Simulation summary

[rev-vdW-DF2] the reaction CH2CCCH2CHC* → CH2CCCHCHC* + H* on Ir(211) (remark: not checked against measurements): reaction energy relative to isolated adsorbed species, without coadsorbate interactions = -0.32 eV
[r²SCAN ΔSCF on r²SCAN+rVV10 geometries] bare Ge(100), with buckled dimers (p(2×2)), F atom (bonded to Ge of the surface; one of 2 alike) of reacted F2 (split into 2 × F (on Ge)), coverage 0.78 per nm² (remark: not checked against measurements; other products may be lower): F 1s CLS vs. F-bonded F in gas-phase F2 = -8.02 eV, initial-state contribution to the F 1s core-level shift relative to F bonded to F in gas-phase F2 = -4.19 eV, core-hole screening component of the F 1s XPS shift relative to F-bonded F in gaseous F2 = -3.83 eV
[ωB97M-V//ωB97X-D3(BJ)] SiOFBr → SiFBr + O (gas phase) (remark: not checked against measurements): bond dissociation energy at 0 K = 5.28 eV
[scalar-relativistic Hartree-Fock] an isolated pair of neutral Te and Xe atoms, lowest electronic state found, classical scattering by the repulsive part of the potential, by centre-of-mass energy (remark: not checked against measurements): diffusion cross section at 100 eV = 6.44 Å², diffusion cross section at 300 eV = 3.98 Å², diffusion cross section at 1000 eV = 2.20 Å², diffusion cross section at 3000 eV = 1.16 Å²
[DD-PBE0 on HSE06 geometries] α-quartz SiO2, complex formed by a Cu interstitial defect and substitutional Al on the Si site, charge +1, spin 1/2, about C1 symmetry, nucleus: Al with 4 O at 1.67 to 1.81 Å, part of the defect, 2.73 Å from the atom with the most spin: N↑ − N↓ in the atom's Voronoi cell = -0.001 electrons
[DFT-r2SCAN] Na substituted at the Ta position in non-crystalline Ta50C25N25, sample mean, one value per site (remark: not checked against measurements; a learned potential made the glass): substitutional formation energy referenced to bulk Na and bulk Ta = 2.22 eV
[r²SCAN+rVV10//rev-vdW-DF2] reaction CpH* → (Cp)* + H* on Ni-terminated δ-Ni2Si(100) (axes b < a < c) (remark: not checked against measurements): reaction energy relative to isolated adsorbed species, without coadsorbate interactions = 0.43 eV
[rev-vdW-DF2 with spin-orbit coupling] a 5-layer stack of MoS2 in AbA BcB CaC BcB AbA stacking, sites lettered from the bottom, anions in capitals (remark: not checked against measurements): conduction band edge at a fraction 0.56 of the path from Γ to K with respect to the vacuum level above the slab = -4.525 eV, layer 1 contribution to the CBM (layers counted from the bottom) = 15 %, layer 2 contribution to the CBM (layers counted from the bottom) = 24 %, layer 3 contribution to the CBM (layers counted from the bottom) = 22 %, layer 4 contribution to the CBM (layers counted from the bottom) = 24 %, layer 5 contribution to the CBM (layers counted from the bottom) = 15 %
[RPBE] zinc film strained to the in-plane lattice constant of bare ZrN(100) (remark: the same calculation in r2SCAN+rVV10 missed its lab check on wetting; a layer relaxed to another structure in this method): energy cost per atom of growing monolayer 2 from strain-free bulk metal = 0.12 eV, energy cost per atom of growing monolayer 3 from strain-free bulk metal = 0.12 eV
[RPBE ΔSCF on r²SCAN+rVV10 geometries] pristine aluminum (111) substrate, surface Al atom (bonded to 9 Al, and to Ti of the adsorbate; level with the adsorbate-free surface's top heavy atom; one of 2 alike) beside intact adsorbed TiCl4, coverage 0.91 × 10¹⁴ cm⁻² (remark: its lab check passed, but had no case like this): Al 2p3/2 core-level binding energy relative to E_F (calibrated against one experimental peak) = 72.52 eV, Al 2p3/2 BE shift from the substrate signal = -0.12 eV
[rev-vdW-DF2//r²SCAN+rVV10] TiN(111) covered by a complete O layer continuing the N sublattice, with H on one third of the O atoms, reaction O-H* + MoF6 → O-MoF5* + HF, lateral cell area: 0.93 nm² (remark: not checked against measurements): adsorbed-product state energy with respect to the isolated reactants = -0.74 eV, reaction energy to the fully separated products, referenced to the separated reactants = -0.74 eV, desorption energy E_des of the gas-phase product = 0.00 eV
[DFT-r2SCAN] interstitial H in amorphous Ga-Zn oxide (Ga:Zn = 5:1), charge +1, as a hydroxyl whose O is bonded to Ga at 2.06 Å, Zn at 2.07 Å, Ga at 2.25 Å, with the next O 2.24 Å from H (remark: a learned potential made the glass; this method's wavenumbers just missed their lab check): harmonic O–H bond-stretching wavenumber = 3662 cm-1, bond length d(O-H) = 0.971 Å, q_Bader(H) = 0.57 e
[HSE06 on r²SCAN geometries] InGaZnO4 in a low-density amorphous state at 5.24 g/cm³, O atom (bonded to 1 In, 1 Ga and 1 Zn; 2.60 Å from the defect) at interstitial H (charge -1; as H on metal; nearest metals Zn at 1.8 Å, In at 1.9 Å, Zn at 2.7 Å, Ga at 2.7 Å and In at 2.8 Å) (remark: such values missed their lab check; a learned potential made the glass; usually not the lowest form at this charge; includes a lasting rearrangement of the glass): oxygen-17 quadrupolar coupling C_Q = 5.43 MHz
[r²SCAN+rVV10] Si0.5Ge0.5(100)-2×1 with one H saturating the dangling bond of each dimer atom, etch step (*Ge)(*GeH)(*Si)Si(OH) + H2O(g) → (*GeH)(*Si)Si(OH)2 + *GeH (H2O breaking the Si-Ge back bond), Si site with initial bond lengths Si–O 1.66 Å, Si–Si 2.36 Å, Si–Ge 2.40 and 2.47 Å, cleavage of the 2.40 Å bond, 1.22 nm² surface cell (remark: one random arrangement of the alloy): zero-point energy correction to the barrier relative to the adsorbed reactant = -0.05 eV, transition-state ZPVE relative to that of the separated reactants = 0.03 eV, ΔZPE_ads (before reaction) = 0.08 eV, change in zero-point energy from the separated reactants to the product = 0.02 eV
[DFT-PBEsol] CaAu4Cd2 (I4/mmm), r2SCAN structure: ballistic conductance per unit area across the (001) plane = 0.463 ×10¹⁵ S/m², ballistic conductance per unit area across the (100) plane = 0.504 ×10¹⁵ S/m², ballistic conductance per unit area across the (110) plane = 0.490 ×10¹⁵ S/m², ballistic conductance per unit area across the (101) plane = 0.474 ×10¹⁵ S/m², ballistic conductance per unit area across the (111) plane = 0.482 ×10¹⁵ S/m²
[HSE06 ΔSCF on r²SCAN+rVV10 geometries] bare AlN(10-10) surface, surface N atom (bonded to H and 3 Al; level with the adsorbate-free surface's top heavy atom) beside reacted HCOOH (split into CHO2 (on Al) and H (on N)), coverage 1.08 × 10¹⁴ cm⁻² (remark: its lab check passed, but had no case like this; other products may be lower): binding energy E_b of the nitrogen 1s level with respect to the vacuum level of the surface without adsorbates (calibrated to one measured line) = 402.92 eV, N 1s BE shift from the substrate signal = 1.80 eV
[B3LYP-D4/C-PCM] sixth transition state in the aqueous cleavage of the Si-N bond of Si(NH2)2(OH)-N(SiH3)2 (a cluster model of silicon nitride) by water (helped by H3PO4), 3 further explicit waters, etchant at 1 mol/L, associative path; at this point: Si-O forms: Si–N distance to the leaving group = 1.763 Å, magnitude of the imaginary frequency ν‡ = 73 cm-1, Si···O distance for the bond being formed = 2.471 Å, forming bond–leaving group bond angle = 179 deg
[r²SCAN+rVV10] bare (10-10) surface of GaN, etch step CH2F2(g) → CH2F (on 1 N) + F (on 1 Ga) (CH2F2 breaking its C-F bond), periodic slab with a lateral area of 0.99 nm²: zero-point energy correction to the barrier relative to the adsorbed reactant = -0.08 eV, transition-state ZPVE relative to that of the separated reactants = -0.04 eV, ΔZPE_ads (before reaction) = 0.04 eV, change in zero-point energy from the separated reactants to the product = 0.04 eV
[harmonic transition-state theory on r²SCAN+rVV10//rev-vdW-DF2] *CHCHCHCHCHCHCCH → *CHCHCHCHCHCHCC + *H over Cu(111) (remark: the same calculation in rev-vdW-DF2 missed its lab check on barriers): base-10 logarithm of the forward reaction rate constant in s⁻¹ at 200 °C = 0.4, base-10 logarithm of the forward reaction rate constant in s⁻¹ at 300 °C = 2.8, base-10 logarithm of the forward reaction rate constant in s⁻¹ at 400 °C = 4.4, log₁₀(k_−1/s⁻¹), reverse step, per site with θ = 1 for each reacting adsorbate, T = 300 °C = 3.1
[optB88-vdW//rev-vdW-DF2] *AlCl2 → *AlCl + *Cl over Ru(0001) (remark: the same calculation in rev-vdW-DF2 missed its lab check): activation energy from the adsorbed reactant = 0.07 eV
[r²SCAN ΔSCF on r²SCAN+rVV10 geometries] bare MgO(100) surface, O atom (bonded to Mo, and to Mg of the surface; O-Mo 1.72 Å, O-surface Mg 2.13 Å) of intact adsorbed MoO2Cl2, coverage 0.71 × 10¹⁴ cm⁻² (remark: not checked against measurements; a bond of the surface opens): initial-state component of the O 1s binding energy shift with respect to O bound to Mo in gaseous MoO2Cl2 = -1.75 eV
[r²SCAN+rVV10] Si44N62H26 model of a-SiN:H with 20% hydrogen content, one NH3 molecule, at one cell's bottleneck, in a ring of 9 Si and 9 N atoms, centred 1.7 Å from the nearest atom of the undisturbed glass, closest contact N to H 1.66 Å, at the transition state (remark: the glass is a bond-switching model; for the intact gas, which may also react with the glass): atoms-in-molecules (AIM) net molecular charge = 0.03 e, bond length (maximum over the molecule's bonds) = 1.020 Å, maximum atomic displacement of the glass = 0.91 Å, glass strain energy = 0.59 eV
[r²SCAN+rVV10] SiF4 adsorbed on bare rutile SnO2(110), coverage 0.78 per nm², intact (remark: at best metastable, as a reacted form is lower in r2SCAN+rVV10): shortest F-Sn bond length between adsorbate and surface = 2.15 Å, shortest Si-O bond length between adsorbate and surface = 1.83 Å, largest change in Si-F bond length on adsorption = 0.192 Å
[r²SCAN+rVV10] Sc in place of Al paired with Sc in place of Al at the 180° domain wall on (21-30) in wurtzite AlN, an IDB* with a kink every 2½ cells, whose step moves those kinks, charge 0, defect at (0.333, 0.667, 0) and (-0.667, 0.667, 0) of the non-polar parent's cell, one defect per 82 Å² of wall (remark: not checked against measurements): overall energy barrier for the domain wall to pass the defect, easier direction = 1.129 eV, E_a for domain-wall motion past the defect (overall, hard direction) = 1.171 eV, domain-wall motion barrier without the defect, for the same wall area = 1.025 eV